DFT results

Q: What does r²SCAN+rVV10 give for Ca-substituted CaTiO<sub>3</sub> perovskite (1 Ca replacing Ti, 1 O vacancy, 8-f.u. cell) (most favorable arrangement found, P1 symmetry, no external stress) (remark: not checked against measurements)?
A: The fraction of O character at the top of the valence band is 0.93, the titanium character of the conduction-band-edge states is 0.93 and the oxygen character of the conduction-band-edge states is 0.05.

Q: What does r²SCAN+rVV10 give for anatase TiO<sub>2</sub> co-doped with 2 Al and 1 Mo on Ti sites per 16 formula units (lowest-energy configuration found, relaxed to zero stress, space group P-4m2) (remark: not checked against measurements)?
A: The fraction of O character at the top of the valence band is 0.96 and the titanium character of the conduction-band-edge states is 0.92.